According to harmonic transition-state theory on r2SCAN+rVV10//rev-vdW-DF2, the reaction Al(dmap)I* → Al(dmap)* + I* on Al-terminated θ-CuAl2(001) (dmap: 1-dimethylamino-2-propoxide) (remark: the same calculation in rev-vdW-DF2 missed its lab check on barriers; a lower minimum than the products' lies just after the saddle) has a log10 of the reverse rate constant in s⁻¹ at 300 °C, per site at unit coverages of 10.4.
According to HSE06 ΔSCF on r2SCAN+rVV10 geometries, a W atom (bonded to 6 C) of intact adsorbed W(CO)6 on adsorbate-free Si(100) with buckled Si-Si dimers in a p(2×2) arrangement (coverage 0.85 per nm²) (remark: its lab check passed, but had no case like this; its calibration, in a metal, may not carry over; at best metastable, as a reacted form is lower; less sure for a transition metal in a compound) has a W 4f7/2 binding energy (referenced to the vacuum level of the adsorbate-free surface, calibrated to one measured line) of 36.79 eV.
According to DFT (r2SCAN), a Ga atom (bonded to 4 O; 3.57 Å from the defect) at an O vacancy holding one H (charge -1; as H on metal; the missing O was bonded to 2 In and 1 Zn; nearest metals Zn at 1.4 Å, Ga at 1.5 Å, In at 2.4 Å, Zn at 2.9 Å and Zn at 3.5 Å) in amorphous InGaZnO$_{4}$ generated with a cooling rate of 3 K/ps (remark: not checked against measurements; a learned potential made the glass; metals trap two of the electrons, and in HSE06 such forms are almost never as stable as charge +1; without the cell's charged background, about 0.2 eV higher per unit of positive charge; with the core hole its sign may differ) has an initial-state Ga 1s binding energy relative to the average for gallium in the defect-free film of 0.38 eV and a defect-induced initial-state shift in the Ga 1s binding energy of the same atom of 0.15 eV.
At the transition-state theory on rev-vdW-DF2//r2SCAN+rVV10 level, the reaction Hf(NMe2)4 → Hf(NMe2)3* + NMe2* (Hf(NMe2)4 = tetrakis(dimethylamido)hafnium) at a full inhibitor layer of butylphosphonic acid (bound by BuPO3H2 → PC4H10O3* + ½ H2; 5.4 per nm²) on clean W(110) surface (1.48 nm² cell, gas at 10 Pa) (remark: not checked against measurements; a structure isn't fully relaxed; a surface atom is drawn up, over an unknown barrier; from a constrained structure, not a true saddle; its electronic state is in doubt; the inhibitors move aside, over an unknown barrier; with estimated vibrations) shows a base-10 logarithm of the unimolecular rate constant from the adsorbed state in s⁻¹ at 250 °C of -105.2.
At the r2SCAN-D4//ωB97X-D3(BJ) level, the gas-phase dissociative ionization e⁻ + SbHBr2 → SbBr2 + H⁺ + 2 e⁻ (remark: not checked against measurements) shows a thermodynamic threshold energy at 0 K of 16.09 eV.
According to hybrid DFT (HSE06), lithium substituting for gallium (LiGa) in zinc-blende GaAs (in its lowest form at each charge) has a relaxation volume for q = -2, E$_{F}$ at the VBM of -0.2 Å^3, an Ω$_{rel}$ for q = -2 with E$_{F}$ at the conduction-band minimum of -37.7 Å^3, a sensitivity of the defect formation energy to biaxial tensile strain in the (001) plane, charge state -2, electron chemical potential at the VBM of 1 meV/% and a strain derivative of the defect formation energy under uniaxial tension along [110], charge state -2, Fermi level at the VBM of 1 meV/%.
According to transition-state theory on ωB97M-V//r2SCAN+rVV10, H2O adsorbed on a full inhibitor layer of butylphosphonic acid (bound by BuPO3H2 + OH* → PC4H10O3* + H2O; 4.5 per nm²) on monoclinic ZrO$_{2}$($\bar{1}$11), hydroxylated (4.5 bridging OH per nm²) (1.33 nm² cell, gas at 10 Pa) (remark: r2SCAN+rVV10 missed its lab check on layers' densities and losses; the reference surface relaxed to a lower form) has a log10 of the equilibrium fractional coverage by the intact molecule at 250 °C, ignoring reactions of -7.4.
At the r2SCAN on HSE06 geometries level, boron substituting for silicon (BSi) in sinoite (Si$_{2}$N$_{2}$O) (charge 0, spin 1/2, about C1 symmetry, nucleus: O with 2 Si at 1.62 to 1.64 Å, 2.77 Å from the atom with the most spin) (remark: in a test radical the isotropic part was over 25% off the all-electron value) shows a ¹⁷O Fermi contact term of -4.14 MHz and a ¹⁷O dipolar hyperfine coupling T (A∥ = a$_{iso}$ + 2T) of -4.46 MHz.
According to DFT-PBEsol, vacancy-mediated germanium diffusion on the rhodium sublattice in cubic Rh (Fm$\bar{3}$m) (path: the lowest for long-range travel) (remark: this method missed its lab check) has a lowest principal value of the migration dipole tensor, P$_{saddle}$ − ⟨P$_{ground}$⟩ with the ground state averaged over its orientations (positive when it dilates the lattice) of -0.1 eV, a middle eigenvalue of ΔP = P$_{saddle}$ − ⟨P$_{ground}$ state⟩, with ⟨ ⟩ the average over orientations (positive for lattice expansion) of 1.5 eV and a largest eigenvalue of ΔP$_{ij}$ = P$_{ij}$(saddle) − ⟨P$_{ij}$(ground state)⟩ averaged over orientations (positive for lattice expansion) of 11.5 eV.
According to ωB97M-V/SMD//B3LYP-D4 with 12 explicit outer waters, the aqueous equilibrium [GeCl3(OH)2]⁻ + H2O ⇌ [GeCl3(OH)3]²⁻ + H⁺ (remark: this method missed its lab check; the method's mean absolute error on like measurements is 1.6 log units) has a dissociation constant (pKa, 25 °C) of 6.4 and a standard Gibbs free energy of reaction at 25 °C of 36.4 kJ/mol.
At the PBE0-D3(BJ)//ωB97X-D3(BJ) level, the reaction IrH(PF$_{3}$)$_{4}$(g) → Ir(PF$_{3}$)$_{4}$(g) + H(g) (remark: not checked against measurements) shows a bond dissociation energy at 0 K of 3.47 eV.
At the RPBE//rev-vdW-DF2 level, the dissociation of adsorbed SiCl$_{3}$CH$_{3}$ into adsorbed CH$_{3}$ and SiCl$_{3}$ on the Si-terminated (112) surface of tetragonal WSi$_{2}$ (remark: only an estimate, as no saddle converged; the reactant is unbound in this method, so this means little) shows an intrinsic activation energy of the surface step, from the adsorbed reactant of 2.13 eV.
According to ωB97M(2)//PBE0-D3(BJ), the gas-phase reaction vtms → Si(CH2)(CH3)(CHCH2) + CH4 (vtms: vinyltrimethylsilane, SiC5H12) (remark: not checked against measurements) has a reaction enthalpy at 298 K of 206.0 kJ/mol.
At the DFT (r2SCAN) level, an H atom (neighbours In at 1.82 Å (which has 4 O); nearest O at 2.70 and 2.73 Å) at interstitial H (charge -1; as H on metal; nearest metals In at 1.8 Å, Ga at 2.7 Å, Ga at 2.7 Å, Zn at 2.8 Å and Zn at 2.9 Å) in a-InGaZnO (In:Ga:Zn = 1:3:2) (remark: such values missed their lab check, which had only other elements; a learned potential made the glass; usually not the lowest form at this charge) shows a nuclear quadrupole coupling constant C_Q of ²H of 0.045 MHz and a η (EFG) of 0.00.
At the ωB97M-V/C-PCM//B3LYP-D4 with no outer waters level, the aqueous equilibrium [Ni(H2O)6]²⁺ + C5H7O2⁻ ⇌ [Ni(C5H7O2)(H2O)4]⁺ + 2 H2O (ligand, in any protonation state: acetylacetonate) (remark: the same calculation in ωB97M-V/SMD missed its lab check) shows a log stability constant (log₁₀ K) at 25 °C of 21.5.
At the rev-vdW-DF2 on r2SCAN+rVV10 geometries level, the reaction Si-O + H2O → Si-OH + H-O of one molecule with one Si-O bond in BSG dielectric containing four boron atoms per 15 silicon atoms (represented by Si$_{30}$B$_{8}$O$_{72}$) (lowest found in a search over such bonds) (remark: barely checked against measurements; the glass is a bond-switching model; probably about 0.2 eV too low, to judge by coupled cluster on molecules) shows a transition-state energy relative to the gas-phase molecule and pristine glass of 0.42 eV.
According to HSE06 on r2SCAN geometries, a Ga atom (bonded to 4 O and 1 H; to 5 O without the defect; 1.85 Å from the defect) at an O vacancy holding two H (charge +2; as one H on metal and a hydroxyl; the missing O was bonded to 4 Ga; nearest metals Ga at 1.8 Å, Ga at 2.0 Å, Ga at 2.2 Å, Ga at 2.2 Å and Ga at 3.3 Å) in a-In-Ga-O (cation ratio In:Ga = 1:2) (remark: such values missed their lab check; a learned potential made the glass) has a ⁷¹Ga quadrupole coupling C_Q (eQV_zz/h) of -17.3 MHz.
At the PBEsol ΔSCF on r2SCAN+rVV10 geometries level, an F atom (in a molecule with no bond to the surface; bonded to H; accepting an H bond from N, donating an H bond to N) of intact adsorbed HF on β-Si$_{3}$N$_{4}$(0001) surface with 6.0 NH$_{2}$ and 6.0 NH groups per nm² (coverage 0.67 per nm²) (remark: not checked against measurements) shows a F 1s XPS chemical shift referenced to the F atom bonded to H in the free HF molecule of -5.38 eV.
At the rev-vdW-DF2 level, the reaction IrCp(CO)2* → Ir(CO)2* + (Cp)* on Al/Ir-terminated IrAl(110) (remark: DFT didn't follow the whole path) shows a transition-state Ir–C bond length for the bond being broken of 2.75 Å, an imaginary frequency of the transition state (magnitude, rigid slab) of 45 cm⁻¹, a q$_{Bader}$(ads) at the TS of -1.62 e and an E$_{ZPE}$(TS) − E$_{ZPE}$(IS) of -0.11 eV.
According to r2SCAN+rVV10, the short-circuited NiSi$_{2}$(111)/wz-Al$_{0.75}$Y$_{0.25}$N(0001)/NiSi$_{2}$(111) heterostructure with each electrode terminated by its Si plane (8 cation planes thick, ordered alloy with zigzag chains of the rarer cation, fluorite-type NiSi2 strained to fit the film, abrupt single-domain model, at the interface that the polarization points away from) (remark: not checked against measurements) has a number of contacts per unit area between film N and electrode Si atoms of 8.1 per nm², a shortest contact distance between film N and electrode Si atoms of 1.77 Å, an interatomic distance averaged over N(film)···Si(electrode) contacts of 1.82 Å, a number of contacts per unit area between film Y and electrode Si atoms of 2.7 per nm², a shortest contact distance between film Y and electrode Si atoms of 2.90 Å and an interatomic distance averaged over Y(film)···Si(electrode) contacts of 2.90 Å.
At the PBEsol ΔSCF on r2SCAN+rVV10 geometries level, a Hf atom (in C2H6HfO2; bonded to 2 O, and to 3 O of the surface) of the adsorbed product of the step O-H* + O-Hf(OMe)3* → (O)2Hf(OMe)2* + MeOH (earlier: Hf(OMe)4 monomer binds at O-H and loses OMe as MeOH) on amorphous SiO$_{2}$ with a surface OH density of 4.1 nm⁻² (coverage 0.69 per nm²) (remark: its lab check passed, but had no case like this; one small patch, and a learned potential made the glass; the surface is metastable, as it has a lower form; its calibration, in a metal, may not carry over; the product may have lower forms; less sure for a transition metal in a compound) shows a Hf 4f7/2 binding energy (referenced to the vacuum level of the adsorbate-free surface, calibrated to one measured line) of 22.13 eV.
According to harmonic transition-state theory on optB88-vdW//rev-vdW-DF2, the reaction SiH* → H* + Si* on Sc/Si-terminated ScSi(010) (axes c < a < b) (remark: the same calculation in rev-vdW-DF2 missed its lab check on barriers; the program warned about an electronic state) has a log10 k$_{fwd}$ (s⁻¹) at 200 °C of 8.9, a log10 k$_{fwd}$ (s⁻¹) at 300 °C of 9.6, a log10 k$_{fwd}$ (s⁻¹) at 400 °C of 10.1 and a log10 of the reverse rate constant in s⁻¹ at 300 °C, per site at unit coverages of 7.7.
According to r2SCAN on r2SCAN+rVV10 geometries, a surface Cl atom (bonded to Ge; 0.1 Å below the surface's top heavy atom; one of 4 alike) of chlorine-passivated Si$_{0.5}$Ge$_{0.5}$(100)-2×1 surface (one Cl on each dimer atom) (remark: one random arrangement of the alloy) has an initial-state Bader charge of Cl (no core hole) of -0.52 e and a Bader atomic charge q(Cl) in the core-hole final state, hole charge counted of 0.10 e.
According to ωB97M(2)//PBE0-D3(BJ), the gas-phase reaction Ti(NMe2)3(OEt) → Ti(NMe2)2(OEt) + NMe2 (remark: not checked against measurements) has a bond dissociation enthalpy at 298 K of 332.6 kJ/mol.